Computed values

CdCu2O3 (No. 59) | PBEsol+DMFT | largest screened d-shell local moment in the paramagnetic phase: 0.831 Bohr magnetons | largest instantaneous d-shell magnetic moment: 0.934 Bohr magnetons
PRuS (No. 14), (001) slab, thickness t = 8.1 Å | BLYP | workfunction: 4.62 eV
ordered CaRu2BSn1.5Si0.5 (No. 107) | DFT-LDA | volume: 16.8 Å³/atom
MgAl2O4 (Cmcm), Mo substituting for Mg, 1 in 6 | DFT (r2SCAN) | calculated largest spacing between adjacent energy levels near the Fermi level: 2.670 eV | calculated energy gap between occupied and unoccupied states: 1.696 eV
BiO6Pb2Ru (No. 14), (001) slab, thickness t = 8.3 Å | DFT-LDA (remark: not the ground state) | magnetic moment: 0.24 μB per atom
skutterudite BaFe4Sb12, neutral antisite Sb on the Fe sublattice, 34 atoms per supercell | TM | density of states N(E) averaged over approximately EF ± 0.4 eV: 0.364 states/eV per atom | spin polarisation near the Fermi level: -9.28 % | total spin magnetic moment of the cell: 0.817 Bohr magnetons | largest single-site spin moment (m_max): 0.228 Bohr magnetons
AlCuGe (No. 216), (110) slab, thickness t = 6.1 Å | hybrid DFT (HSE06) (remark: doubtful: it includes the strain energy of another functional's geometry) | surface energy γ: 1.05 J m⁻²
GeNi2Zn2 (No. 164), (10-10) slab, thickness t = 6.8 Å | r²SCAN+rVV10 | density of states N(E) averaged over approximately EF ± 0.2 eV: 0.520 states/eV per atom
InNa5O4 (No. 59), (010) slab, thickness t = 11.4 Å | DFT (r2SCAN) | surface energy γ: 0.80 J m⁻²
BaMgSi (Pnma), neutral Si vacancy, 24-atom cell | hybrid DFT (HSE06) | calculated largest spacing between adjacent energy levels near the Fermi level: 0.393 eV | calculated energy gap between occupied and unoccupied states: 0.022 eV
ordered GaSe0.75S0.25 (No. 8), 2D form, 2-layer | DFT-LDA (remark: doubtful) | ionization energy: 5.85 eV
Au6ScZr2 (No. 12) | PET-MAD-S 1.6 (machine-learned potential) | volume: 18.8 Å³/atom
CuSc5Se8 (No. 216) | hybrid DFT (HSE06) | volume: 24.5 Å³/atom
CLa6Sb2 (No. 225) | r²SCAN+D3(BJ) | volume: 28.5 Å³/atom
Ga4AlAs3Sb2 (Cm) | DFT (r2SCAN) | a-axis lattice constant: 7.180 Å | lattice constant b: 4.146 Å | length of lattice vector c: 17.08 Å
Ag4In (No. 166), (10-11) slab, thickness t = 7.7 Å | r²SCAN+SOC | workfunction: 4.03 eV
SrCaF2 (R-3m), (11-20) surface, 12.3 Å film | DFT-LDA | workfunction: 1.18 eV
Al2As5B2Ga (No. 160), (11-20) slab, thickness t = 3.8 Å | r²SCAN+D4 | surface energy γ: 0.59 J m⁻²
Ir4Ru (No. 87), (110) slab, thickness t = 4.3 Å | SCAN+rVV10 (remark: doubtful: it includes the strain energy of another functional's geometry) | surface energy γ: 3.99 J m⁻²
Sb3Y2Zr (No. 139) | r²SCAN+SOC (remark: doubtful: it includes the strain energy of another functional's geometry) | formation energy from the elements: -1.15 eV per atom
RhIn4 (P4/mmm), (001) surface, 17.9 Å film | DFT (r2SCAN) | ⟨dNN⟩: 2.732 Å | distance between the top and bottom atomic planes of the slab: 14.99 Å | shortest interatomic distance: 2.718 Å
A15 Cr3Rh, Cr-site Y, sublattice concentration 1/24 | DFT (PBEsol) (remark: doubtful: the cells may differ in a second way, such as a distortion that only some of them made, so their differences needn't come from the stated change) | ΔE_sub: 2.01 eV
HfInNb (No. 107) | PET-OMAD-S (machine-learned potential) (remark: doubtful: the cell is unstable against strain in DFT) | elastic stiffness constant C11: 132.0 GPa | elastic stiffness constant C12: 150.5 GPa | elastic stiffness constant C13: 94.02 GPa | elastic stiffness constant C33: 157.1 GPa | elastic stiffness constant C44: 78.28 GPa
Al3Hf12Zr (No. 123), neutral missing Hf atom (site 1 of 5), 32 atoms per supercell | DFT (r2SCAN) | average displacement of first-nearest-neighbor atoms away from the defect site: -0.006 Å | maximum host-atom displacement: 0.046 Å
CaRuO4 (I41/amd) | DFT-LDA | largest single-site spin moment (m_max): 0.906 Bohr magnetons
Cd3Se2Te (Fdd2), neutral Cd vacancy (site 3 of 3), 24-atom cell | DFT (r2SCAN) (remark: doubtful: the moment doesn't fit the electron count, so bands are partly filled on this k-mesh) | total spin magnetic moment of the cell: 0.503 Bohr magnetons | largest single-site spin moment (m_max): 0.131 Bohr magnetons
Ba4PtP (C2/c), (001) surface, 12.7 Å film | DFT (r2SCAN) | density of states N(E) averaged over approximately EF ± 0.2 eV: 0.848 states/eV per atom
AsCuZn (No. 164) | PET-MAD-S 1.6 (machine-learned potential) | elastic stiffness constant C44: 11.52 GPa | Poisson's ratio (Hill): 0.384 | longitudinal wave velocity of the polycrystalline aggregate: 4.178 km s⁻¹ | polycrystalline transverse sound velocity: 1.816 km s⁻¹ | Debye characteristic temperature from elastic data: 237.6 K
PdSi2Zr2 (No. 127), neutral Si self-interstitial, 40-atom simulation cell, with respect to the elemental phases | DFT (r2SCAN) | defect formation enthalpy ΔHf: 1.27 eV
TaNi4Cu (F-43m) | rev-vdW-DF2 | density of states N(E) averaged over approximately EF ± 0.4 eV: 0.699 states/eV per atom
Au2GeSb (No. 166) | DFT (r2SCAN) | density of states N(E) averaged over approximately EF ± 0.2 eV: 0.404 states/eV per atom | ⟨vF⟩: 10.70 10⁵ m/s
CuAl2-type Ta2Ni (I4/mcm) | DFT-LDA | density of states N(E) averaged over approximately EF ± 0.4 eV: 0.908 states/eV per atom